r2SCAN gives Sc4SeS5 [C2/m] a volume of 22.2 Å³/atom.
HSE06 gives the (110) facet of Sr2SnO4 [P42/ncm, No. 138] (Sr2SnO4-terminated, with O beneath, from the bulk band edges) an ionization energy of 5.65 eV.
r2SCAN predicts that the (100) surface of Sr2MgAu4Al3 [P-4m2] (ending in SrAu2Al2 over SrMgAu2Al) has a work function of 3.69 eV.
r2SCAN+rVV10 with HSE06 band edges predicts that Cu on Mg's site in Rb2Mg5As4 [Cmcm] (site 8g at 0.14 0.37 0.25, in the growth that favours it most) (remark: further charges may be stable) has a formation energy with Fermi level in mid gap of 0.66 eV.
r2SCAN with HSE06 band edges predicts that Tm on the Cu site in ordered CuGaTe0.5S1.5 [C2, No. 5] (remark: further charges may be stable) has an emission width at 300 K (hole capture at charge +1) of 0.41 eV.
DD-RSH-CAM predicts that a Sn vacancy in Ba13Sn8Si6As22 [I-42m, No. 121] has a transition level above valence band (+2/+1) of 0.28 eV, a transition level below conduction band (+2/+1) of 0.89 eV, a transition level above valence band (+1/0) of 0.30 eV, a transition level below conduction band (+1/0) of 0.87 eV, a transition level above valence band (0/-2) of 0.76 eV and a transition level below conduction band (0/-2) of 0.42 eV.
r2SCAN+rVV10 gives the (0001) facet of Bi6MnSe10 [R-3m, No. 166] (Se-terminated, with Bi, Se, Bi, Se, Se, Bi and Se beneath) a moment within spheres of topmost atoms (Mn) of 4.46 μB.
r2SCAN+rVV10 with HSE06 band edges gives I on the Se site in LaSe2 [P21/c, No. 14] (4e position (0.5, 0.68, 0.38), grown under conditions most conducive to this defect) (remark: further charges may be stable) a formation energy with Fermi level at valence band top (charge +1) of 1.12 eV and a formation energy with Fermi level at valence band top (charge 0) of 1.78 eV.
r2SCAN predicts that the (10-11) facet of GdNi3 [R-3m, No. 166] (terminated by half a plane of Gd, with Ni beneath) has a work function of 3.06 eV.
r2SCAN+U gives the (11-20) facet of K2MnF6 [P63mc, No. 186] (terminated by 2 F, with K2MnF2 beneath) a moment within spheres of topmost atoms (Mn) of 2.46 μB.
r2SCAN+U predicts that the (100) facet of A-site-ordered perovskite GdCu3Fe4O12 (terminated by half a plane of O, with half a plane of Fe, half a plane of O and 2 O beneath) has a filled surface states above valence top of 0.12 eV, an empty surface states below conduction bottom of 0.51 eV and a tensile surface stress averaged over directions of 3.0 N/m.
r2SCAN predicts that MgTi3N4 [Cmmm, No. 65] has a volume of 9.5 Å³/atom.